Calculated properties

Calculations on Rb4Al2InGa3 in Cm with SCAN+rVV10 (remark: doubtful: it includes the strain energy of another functional's geometry) yield an energy of mixing from Rb4Al5In and Rb4InGa5 in the Imm2 structure of -12.94 meV/atom.